3C-GaP, Si-vacancy pair (Si_Ga–V_Ga), charge 0, spin 1, about Cs symmetry, nucleus: P with 4 Ga at 2.36 to 2.39 Å, 3.85 Å from the atom with the most spin, mean of 2 alike; r²SCAN on HSE06 geometries (remark: the isotropic part lacks core polarization); ³¹P isotropic hyperfine interaction a_iso 23.4 MHz; dipolar ³¹P hyperfine coupling T (A∥ = A_iso + 2T) 7.91 MHz